HSE06 predicts that Rb2NdPuTe4 (P2/m) (remark: 4f levels left out) has a calculated least direct gap of 1.91 eV. HSE06 gives antimony telluride iodide (SbTeI) (C2/m, #12) a calculated least direct gap of 1.62 eV, a calculated band gap with spin-orbit coupling of 1.05 eV and a calculated least direct gap with spin-orbit coupling of 1.38 eV. Experiment gives SbTeI (phase not stated) an optical gap of 1.28 eV (in the basal plane, E perpendicular to c). HSE06 predicts that UK$_{2}$OS$_{3}$ (Immm, #71) has a calculated least direct gap of 1.68 eV, a calculated band gap with spin-orbit coupling of 1.33 eV and a calculated least direct gap with spin-orbit coupling of 1.33 eV. HSE06 predicts that GaCuRhNb (F$\bar{4}$3m, #216) has a calculated least direct gap of 1.31 eV and a calculated band gap with spin-orbit coupling of 0.51 eV. HSE06 predicts that AlCa$_{2}$O$_{3}$Cl (P4/nmm, #129) has a calculated least direct gap of 6.58 eV and a calculated band gap with spin-orbit coupling of 5.67 eV. HSE06 predicts that ordered K$_{0.875}$Li$_{0.125}$Si (Pa$\bar{3}$, #205) has a calculated least direct gap of 2.36 eV and a calculated band gap with spin-orbit coupling of 2.30 eV. HSE06 predicts that MgNa$_{6}$O$_{4}$ (P6$_{3}$mc, #186) has a calculated least direct gap of 3.75 eV and a calculated band gap with spin-orbit coupling of 3.74 eV. HSE06 predicts that C$_{10}$H$_{12}$O$_{4}$S (P2$_{1}$, #4) has a calculated least direct gap of 5.27 eV and a calculated band gap with spin-orbit coupling of 5.24 eV. GW (G0W0@r²SCAN) predicts that AgCd2GaTe4 (I-42m) has a calculated least direct gap of 1.63 eV, a quasiparticle weight at valence top of 0.77, a quasiparticle weight at conduction bottom of 0.79, a calculated band gap with spin-orbit coupling of 1.43 eV and a calculated least direct gap with spin-orbit coupling of 1.43 eV. HSE06 gives Pu$_{2}$URb$_{3}$Te$_{6}$ (C2/m, #12) a calculated least direct gap of 1.32 eV. HSE06 gives Mn$_{3}$Co$_{5}$O$_{16}$ (Cm, #8) a calculated least direct gap of 2.18 eV. HSE06 gives NbIBrCl2 (Immm, no. 71) a calculated least direct gap of 2.00 eV, a calculated band gap with spin-orbit coupling of 1.95 eV and a calculated least direct gap with spin-orbit coupling of 1.98 eV. HSE06 predicts that CeCl6F2 (P-1, no. 2) has a calculated least direct gap of 1.68 eV, a calculated band gap with spin-orbit coupling of 1.55 eV and a calculated least direct gap with spin-orbit coupling of 1.58 eV. HSE06 predicts that NaRb$_{2}$AsF$_{6}$ (Fm$\bar{3}$m, #225) has a calculated least direct gap of 6.08 eV and a calculated band gap with spin-orbit coupling of 5.96 eV. HSE06 predicts that V$_{2}$TaAg$_{2}$S$_{6}$ (P$\bar{1}$, #2) has a calculated least direct gap of 1.22 eV and a calculated band gap with spin-orbit coupling of 1.09 eV. HSE06 predicts that niobium oxide trifluoride (NbOF$_{3}$) (Aem2, #39) has a calculated least direct gap of 4.40 eV and a calculated band gap with spin-orbit coupling of 4.37 eV. HSE06 gives Pu$_{2}$UCs$_{3}$Se$_{6}$ (C2/m, #12) a calculated least direct gap of 0.93 eV. HSE06 predicts that C16H17ClN4OS (P-1) has a calculated least direct gap of 4.03 eV and a calculated band gap with spin-orbit coupling of 3.93 eV. HSE06 predicts that TlV$_{3}$O$_{12}$Se$_{2}$ (P6$_{3}$, #173) has a calculated least direct gap of 4.05 eV, a calculated band gap with spin-orbit coupling of 3.97 eV and a calculated least direct gap with spin-orbit coupling of 4.05 eV. HSE06 gives PuNp$_{2}$S$_{6}$ (Immm, #71) a calculated least direct gap of 1.36 eV. HSE06 predicts that NiN$_{2}$S$_{2}$ (C2/m, #12) has a calculated least direct gap of 1.56 eV and a calculated band gap with spin-orbit coupling of 1.07 eV. HSE06 gives SrSb2Te4 (Cmcm) a calculated least direct gap of 0.51 eV, a calculated band gap with spin-orbit coupling of 0.09 eV and a calculated least direct gap with spin-orbit coupling of 0.09 eV. HSE06 predicts that Rb2SrMgBr6 (P21/c) has a calculated least direct gap of 5.58 eV and a calculated band gap with spin-orbit coupling of 5.48 eV. HSE06 gives C$_{8}$H$_{12}$O$_{3}$ (P$\bar{1}$, #2) a calculated least direct gap of 6.69 eV and a calculated band gap with spin-orbit coupling of 6.69 eV.